DFT results

formula  case  functional  remark  result
Hf0.5Zr0.5O2:Zn (Pca2₁, 3.12% cation-site substitution, 1.56% of O sites vacant for charge balance)  biaxially strained (-2%) (001) film, single Zr16Hf15ZnO63 SQS, coherent polarization reversal, O-crossing path through Pbcm (cation planes traversed)  r2SCAN+rVV10  -  volume per cation site (at the transition state) 32.42 Å³; calculated band gap (at the transition state) 3.83 eV
Al- and Cl-doped o-Hf0.5Zr0.5O2 (Pca2₁), Al on 6.25% of cation sites and Cl on 3.12% of anion sites  σ = 0, single SQS configuration, Hf15Zr15Al2O62Cl2  r2SCAN+rVV10  -  volume per cation site 33.98 Å³; mean polar displacement of the anions from their fluorite sites 0.238 Å
HfO2:Y (Pca2₁, 6.25% cation-site substitution, 1.56% of O sites vacant for charge balance)  biaxially strained (0%) (001) film, single Hf30Y2O63 SQS, coherent polarization reversal, O-crossing path through Pbcm (cation planes traversed)  r2SCAN+rVV10  -  volume per cation site (at the transition state) 32.80 Å³; calculated band gap (at the transition state) 3.83 eV
HfO2:Gd (Pca2₁, 6.25% cation-site substitution, 1.56% of O sites vacant for charge balance)  biaxially strained (+2%) (001) film, single Hf30Gd2O63 SQS, coherent polarization reversal, O-crossing path through Pbcm (cation planes traversed)  r2SCAN+rVV10  4f levels left out  volume per cation site (at the transition state) 33.46 Å³; calculated band gap (at the transition state) 3.59 eV
polar Pca2₁ phase of ZrO2 with 12.5 cat.% Ce  (001)-oriented film at +2% epitaxial strain, biaxial, one Zr28Ce4O64 special quasirandom structure, uniform switching in which polar layers become spacers and vice versa  r2SCAN+rVV10  -  volume per cation site (at the transition state) 36.03 Å³; calculated band gap (at the transition state) 2.33 eV
ZrO2:Eu (Pca2₁, 6.25% cation-site substitution, 1.56% of O sites vacant for charge balance)  σ = 0, single SQS configuration, Zr30Eu2O63  r2SCAN+rVV10  -  volume per cation site 34.43 Å³; mean polar displacement of the anions from their fluorite sites 0.259 Å
Hf0.75Zr0.25O2:Ca (Pca2₁, 3.12% cation-site substitution, 1.56% of O sites vacant for charge balance)  unstressed, one Hf23Zr8CaO63 SQS, uniform polarization inversion, SA-type oxygen displacement across the cation planes, Pbcm structure on the path  r2SCAN+rVV10  -  volume per cation site (at the transition state) 32.73 Å³; calculated band gap (at the transition state) 3.79 eV
Pr-doped antipolar orthorhombic Pbca HfO2 with 12.5% Pr on the cation sites and 3.12% charge-compensating O vacancies on the O sites  σ = 0, single SQS configuration, Hf28Pr4O62  r2SCAN+rVV10  -  volume per cation site 34.21 Å³
polar orthorhombic HfO2 (space group Pca2_1) with 6.25% of the cations replaced by La and 6.25% by V  σ = 0, single SQS configuration, Hf28La2V2O64  r2SCAN+rVV10  -  volume per cation site 33.92 Å³; mean polar displacement of the anions from their fluorite sites 0.242 Å
polar orthorhombic Hf0.5Zr0.5O2 (space group Pca2_1) with 6.25% of the cations replaced by Sr and 6.25% by W  fully relaxed, one Hf14Zr14Sr2W2O64 SQS, uniform switching through the tetragonal P4_2/nmc structure  r2SCAN+rVV10  -  volume per cation site (at the transition state) 34.31 Å³; calculated band gap (at the transition state) 3.12 eV
polar orthorhombic Hf0.5Zr0.5O2 (space group Pca2_1) with 6.25% of the cations replaced by Y and 6.25% by Ta  epitaxially strained to the (001) plane of the polar phase at 0% biaxial strain, in its own lowest-energy orientation, single Hf14Zr14Y2Ta2O64 SQS  r2SCAN+rVV10  -  volume per cation site 33.66 Å³; mean in-plane stress (positive if tensile) 0.0 GPa
polar orthorhombic (Pca21) ZrO2 with Pr on 6.25% of the cation sites and compensating vacancies on 1.56% of the O sites  stress-free, one quasi-random Zr30Pr2O63 cell, uniform polarization reversal through the tetragonal structure  r2SCAN+rVV10  4f levels left out  volume per cation site (at the transition state) 34.55 Å³; calculated band gap (at the transition state) 3.86 eV